Calculated properties

According to SOGGA, monoclinic CdPb₂S₂Se₂Sn (Pm) ((1,1) superlattice) has a mean atomic volume of 24.5 Å³ per atom.

According to DSH, rhombohedral AlCu₂O₄Sc (R3̄m) ((1,1) superlattice) (remark: doubtful: differences from other cells or methods may come from unequal k-meshes, smearings or other settings) has a median optical excitation energy of 9.028 eV.

According to PBEsol, monoclinic Pd₂S₂SeTe (P2₁) ((2,2) superlattice) has a directional harmonic mean hole mass ⟨1/m_h*⟩⁻¹ of 1.004 mₑ.

At the MVS level, CoSi (Pmmn) shows a theoretical band gap of 0.00 eV.

According to PBEsol, monoclinic Cd₂Mg₂S₄SeTeZn₂ (Cm) ((2,2) superlattice) has a mean atomic volume of 24.2 Å³ per atom.

At the r2SCAN level, HfIrSi (Pnma) shows a density of states within about 0.4 eV of the Fermi energy of 0.481 states/eV per atom.

According to r2SCAN+D3(BJ), a 2D sheet of HISeZr has an E_f of -1.16 eV/atom.

At the r2SCAN level, trigonal MnO₂S₂Sr₂Zn (P3m1) shows an effective mass of electrons of 0.27 mₑ.

At the PBEsol level, rhombohedral C₂W (R3̄m) shows a mean atomic volume of 8.4 Å³ per atom.

At the r2SCAN level, monoclinic Ge₅Pb (P2₁/m) shows a cell length a of 7.262 Å, a cell length b of 4.155 Å, a c-axis length of 10.19 Å, a mass per unit volume of 6.163 g/cm^3, an average distance from each atom to its closest neighbor of 2.501 Å and an interaxial angle β in the conventional cell of 90.35 degrees.

At the r2SCAN level, orthorhombic InSnTi₆ (Pmm2) ((1,1) superlattice) shows a density of states within about 0.4 eV of the Fermi energy of 1.009 states/eV per atom.

According to vdW-DF, NaSrSb (F-43m) (remark: doubtful: it includes the strain energy of another functional's geometry) has an E_f of -0.91 eV/atom.